Calculated properties

r²SCAN+rVV10 predicts that Au2Ca (space group Imma, #74) has a plasma frequency anisotropy ω_p,mid/ω_p,max along the principal axes of 0.89, a total solar absorptance of a smooth, flat surface of 40 %, a luminous transmittance in daylight (10 nm film) of 33 %, a plasmonic figure of merit −ε′/ε″ at 1550 nm of 2.25, a spectral reflectance at 1550 nm of 90 % and a polarised reflectance contrast ΔR at 1550 nm of 5 points.

r²SCAN+rVV10 gives CuAu-type PtNi a plasma frequency anisotropy ω_p,mid/ω_p,max along the principal axes of 1, a total solar absorptance of a smooth, flat surface of 27 %, a luminous transmittance in daylight (10 nm film) of 19 %, a plasmonic figure of merit −ε′/ε″ at 633 nm of 0.73, a spectral reflectance at 633 nm of 72 % and a polarised reflectance contrast ΔR at 633 nm of 3 points.

r²SCAN+rVV10 predicts that Bi2Pu (space group Cmcm, #63) has a plasma frequency anisotropy ω_p,mid/ω_p,max along the principal axes of 0.88, a total solar absorptance of a smooth, flat surface of 39 %, a luminous transmittance in daylight (10 nm film) of 27 %, a plasmonic figure of merit −ε′/ε″ at 1550 nm of 0.52, a spectral reflectance at 1550 nm of 74 % and a polarised reflectance contrast ΔR at 1550 nm of 21 points.

r2SCAN gives ordered Hf0.75Ti0.25C (space group Pm-3m, #221) a plasma frequency anisotropy ω_p,mid/ω_p,max along the principal axes of 1, a total solar absorptance of a smooth, flat surface of 50 %, a luminous transmittance in daylight (10 nm film) of 30 %, a plasmonic figure of merit −ε′/ε″ at 633 nm of 0.00, a spectral reflectance at 633 nm of 45 % and a polarised reflectance contrast ΔR at 633 nm of 0 points.

r2SCAN predicts that PdCu5Al2 (space group P-4m2) has a plasma frequency anisotropy ω_p,mid/ω_p,max along the principal axes of 0.96, a total solar absorptance of a smooth, flat surface of 21 %, a luminous transmittance in daylight (200 nm film) of 0.00 %, a plasmonic figure of merit −ε′/ε″ at 555 nm of 1.41, a spectral reflectance at 555 nm of 67 % and a polarised reflectance contrast ΔR at 555 nm of 9 points.

r2SCAN gives MnGaAl (space group Amm2) a plasma frequency anisotropy ω_p,mid/ω_p,max along the principal axes of 0.87, a total solar absorptance of a smooth, flat surface of 51 %, a luminous transmittance in daylight (10 nm film) of 32.7 %, a plasmonic figure of merit −ε′/ε″ at 555 nm of 0.00, a spectral reflectance at 555 nm of 42 % and a polarised reflectance contrast ΔR at 555 nm of 4 points.

r²SCAN+rVV10 predicts that TaInSe2 (space group P-6m2, #187) has a plasma frequency anisotropy ω_p,mid/ω_p,max along the principal axes of 1, a total solar absorptance of a smooth, flat surface of 53 %, a luminous transmittance in daylight (10 nm film) of 49 %, a plasmonic figure of merit −ε′/ε″ at 633 nm of 0.00, a spectral reflectance at 633 nm of 45 % and a polarised reflectance contrast ΔR at 633 nm of 15 points.

r2SCAN gives Zn2Cu15Sr2 (space group R-3m, #166) a plasma frequency anisotropy ω_p,mid/ω_p,max along the principal axes of 0.82, a total solar absorptance of a smooth, flat surface of 24 %, a luminous transmittance in daylight (200 nm film) of 0.00 %, a plasmonic figure of merit −ε′/ε″ at 555 nm of 0.81, a spectral reflectance at 555 nm of 63 % and a polarised reflectance contrast ΔR at 555 nm of 1 points.

r2SCAN gives Hf5Ge3 (space group P6_3/mcm, #193) a plasma frequency anisotropy ω_p,mid/ω_p,max along the principal axes of 0.66, a total solar absorptance of a smooth, flat surface of 48 %, a luminous transmittance in daylight (10 nm film) of 21 %, a plasmonic figure of merit −ε′/ε″ at 250 nm of 0.00, a spectral reflectance at 250 nm of 39 % and a polarised reflectance contrast ΔR at 250 nm of 8 points.

r2SCAN gives Nb3P (space group P4_2/n, #86) a plasma frequency anisotropy ω_p,mid/ω_p,max along the principal axes of 0.98, a total solar absorptance of a smooth, flat surface of 38 %, a luminous transmittance in daylight (10 nm film) of 17 %, a plasmonic figure of merit −ε′/ε″ at 633 nm of 0.01, a spectral reflectance at 633 nm of 59 % and a polarised reflectance contrast ΔR at 633 nm of 0 points.

r2SCAN gives Zr4AlC3 (space group P63/mmc) a plasma frequency anisotropy ω_p,mid/ω_p,max along the principal axes of 1, a total solar absorptance of a smooth, flat surface of 50 %, a luminous transmittance in daylight (10 nm film) of 28 %, a plasmonic figure of merit −ε′/ε″ at 633 nm of 0.00, a spectral reflectance at 633 nm of 50 % and a polarised reflectance contrast ΔR at 633 nm of 4 points.

r2SCAN gives MgTh (space group P4/nmm, #129) a plasma frequency anisotropy ω_p,mid/ω_p,max along the principal axes of 1, a total solar absorptance of a smooth, flat surface of 24 %, a luminous transmittance in daylight (10 nm film) of 17 %, a plasmonic figure of merit −ε′/ε″ at 633 nm of 0.88, a spectral reflectance at 633 nm of 76 % and a polarised reflectance contrast ΔR at 633 nm of 5 points.

r2SCAN gives Ba2Ta15O32 (space group R-3) a plasma frequency anisotropy ω_p,mid/ω_p,max along the principal axes of 1, a total solar absorptance of a smooth, flat surface of 79 %, a luminous transmittance in daylight (10 nm film) of 63 %, a plasmonic figure of merit −ε′/ε″ at 633 nm of 0.00, a spectral reflectance at 633 nm of 24 % and a polarised reflectance contrast ΔR at 633 nm of 4 points.

r2SCAN predicts that Sn2Zn2Sr (space group P2_1/m, #11) has a plasma frequency anisotropy ω_p,mid/ω_p,max along the principal axes of 0.97, a total solar absorptance of a smooth, flat surface of 42 %, a luminous transmittance in daylight (10 nm film) of 16 %, a plasmonic figure of merit −ε′/ε″ at 800 nm of 0.00, a spectral reflectance at 800 nm of 50 % and a polarised reflectance contrast ΔR at 800 nm of 11 points.

r2SCAN predicts that Sn2InTe3 (space group P-3m1, #164) has a plasma frequency anisotropy ω_p,mid/ω_p,max along the principal axes of 0.89, a total solar absorptance of a smooth, flat surface of 39 %, a luminous transmittance in daylight (10 nm film) of 11 %, a plasmonic figure of merit −ε′/ε″ at 633 nm of 0.10, a spectral reflectance at 633 nm of 70 % and a polarised reflectance contrast ΔR at 633 nm of 1 points.

r2SCAN gives AlFeNb6 (space group Pm-3, #200) a plasma frequency anisotropy ω_p,mid/ω_p,max along the principal axes of 1, a total solar absorptance of a smooth, flat surface of 32 %, a luminous transmittance in daylight (10 nm film) of 16 %, a plasmonic figure of merit −ε′/ε″ at 633 nm of 0.36, a spectral reflectance at 633 nm of 67 % and a polarised reflectance contrast ΔR at 633 nm of 0 points.

r2SCAN gives Pd3Te2 (space group Cmcm) a plasma frequency anisotropy ω_p,mid/ω_p,max along the principal axes of 0.95, a total solar absorptance of a smooth, flat surface of 35 %, a luminous transmittance in daylight (10 nm film) of 38 %, a plasmonic figure of merit −ε′/ε″ at 800 nm of 0.71, a spectral reflectance at 800 nm of 72 % and a polarised reflectance contrast ΔR at 800 nm of 0 points.

r2SCAN predicts that Y3GaC (space group Pm-3m) (remark: only rough, in a semimetal) has a plasma frequency anisotropy ω_p,mid/ω_p,max along the principal axes of 1.

r²SCAN+rVV10 gives Hg5TeS4 (space group P3m1) (remark: only rough, in a semimetal) a plasma frequency anisotropy ω_p,mid/ω_p,max along the principal axes of 1.

r2SCAN gives Zn3Ni20B6 (space group Fm-3m, #225) a plasma frequency anisotropy ω_p,mid/ω_p,max along the principal axes of 1, a total solar absorptance of a smooth, flat surface of 36 %, a luminous transmittance in daylight (10 nm film) of 30 %, a plasmonic figure of merit −ε′/ε″ at 633 nm of 0.49, a spectral reflectance at 633 nm of 63 % and a polarised reflectance contrast ΔR at 633 nm of 0 points.

r2SCAN predicts that TaCo4Ga3 (space group I4/mmm) has a plasma frequency anisotropy ω_p,mid/ω_p,max along the principal axes of 1, a total solar absorptance of a smooth, flat surface of 50 %, a luminous transmittance in daylight (200 nm film) of 0.00 %, a plasmonic figure of merit −ε′/ε″ at 555 nm of 0.00, a spectral reflectance at 555 nm of 47 % and a polarised reflectance contrast ΔR at 555 nm of 2 points.

r²SCAN+rVV10 predicts that Ni2Ti13 (space group P-1, #2) has a plasma frequency anisotropy ω_p,mid/ω_p,max along the principal axes of 0.89, a total solar absorptance of a smooth, flat surface of 40 %, a luminous transmittance in daylight (10 nm film) of 20 %, a plasmonic figure of merit −ε′/ε″ at 633 nm of 0.03, a spectral reflectance at 633 nm of 57 % and a polarised reflectance contrast ΔR at 633 nm of 3 points.

r2SCAN predicts that Co2Nb4N (space group Fd-3m, #227) has a plasma frequency anisotropy ω_p,mid/ω_p,max along the principal axes of 1, a total solar absorptance of a smooth, flat surface of 41 %, a luminous transmittance in daylight (200 nm film) of 0.00 %, a plasmonic figure of merit −ε′/ε″ at 555 nm of 0.00, a spectral reflectance at 555 nm of 53 % and a polarised reflectance contrast ΔR at 555 nm of 0 points.

r2SCAN predicts that CuTa2 (space group I4/mcm, #140) has a plasma frequency anisotropy ω_p,mid/ω_p,max along the principal axes of 0.92, a total solar absorptance of a smooth, flat surface of 39 %, a luminous transmittance in daylight (200 nm film) of 0.00 %, a plasmonic figure of merit −ε′/ε″ at 555 nm of 0.21, a spectral reflectance at 555 nm of 59 % and a polarised reflectance contrast ΔR at 555 nm of 3 points.

r2SCAN gives NiCu7 (space group Fm-3m) a plasma frequency anisotropy ω_p,mid/ω_p,max along the principal axes of 1, a total solar absorptance of a smooth, flat surface of 25 %, a luminous transmittance in daylight (10 nm film) of 30 %, a plasmonic figure of merit −ε′/ε″ at 633 nm of 0.96, a spectral reflectance at 633 nm of 72 % and a polarised reflectance contrast ΔR at 633 nm of 0 points.

r2SCAN predicts that Ir2Mo (space group Pnma, #62) has a plasma frequency anisotropy ω_p,mid/ω_p,max along the principal axes of 0.82, a total solar absorptance of a smooth, flat surface of 36 %, a luminous transmittance in daylight (10 nm film) of 9 %, a plasmonic figure of merit −ε′/ε″ at 532 nm of 0.00, a spectral reflectance at 532 nm of 62 % and a polarised reflectance contrast ΔR at 532 nm of 5 points.

r2SCAN gives Nb3Zn3N (space group Fd-3m) a plasma frequency anisotropy ω_p,mid/ω_p,max along the principal axes of 1, a total solar absorptance of a smooth, flat surface of 45 %, a luminous transmittance in daylight (10 nm film) of 22 %, a plasmonic figure of merit −ε′/ε″ at 633 nm of 0.00, a spectral reflectance at 633 nm of 52 % and a polarised reflectance contrast ΔR at 633 nm of 0 points.

r2SCAN predicts that Sc4In2O (space group I4/mmm) (remark: only rough, in a semimetal) has a plasma frequency anisotropy ω_p,mid/ω_p,max along the principal axes of 1.

r2SCAN gives BiLa2O5 (space group P2_1/c, #14) (remark: only rough, in a semimetal) a plasma frequency anisotropy ω_p,mid/ω_p,max along the principal axes of 0.42.

r2SCAN predicts that Cd2Cu9Ca (space group P4/mbm, #127) has a plasma frequency anisotropy ω_p,mid/ω_p,max along the principal axes of 1, a total solar absorptance of a smooth, flat surface of 22 %, a luminous transmittance in daylight (10 nm film) of 37 %, a plasmonic figure of merit −ε′/ε″ at 633 nm of 1.61, a spectral reflectance at 633 nm of 77 % and a polarised reflectance contrast ΔR at 633 nm of 2 points.

r2SCAN predicts that Hf2CN (space group R-3m, #166) has a plasma frequency anisotropy ω_p,mid/ω_p,max along the principal axes of 1, a total solar absorptance of a smooth, flat surface of 37 %, a luminous transmittance in daylight (10 nm film) of 70 %, a plasmonic figure of merit −ε′/ε″ at 800 nm of 3.801, a spectral reflectance at 800 nm of 87 % and a polarised reflectance contrast ΔR at 800 nm of 9 points.

r2SCAN gives Fe3Co4Si (space group R-3m) a plasma frequency anisotropy ω_p,mid/ω_p,max along the principal axes of 1, a total solar absorptance of a smooth, flat surface of 41 %, a luminous transmittance in daylight (200 nm film) of 0.00 %, a plasmonic figure of merit −ε′/ε″ at 555 nm of 0.00, a spectral reflectance at 555 nm of 53 % and a polarised reflectance contrast ΔR at 555 nm of 4 points.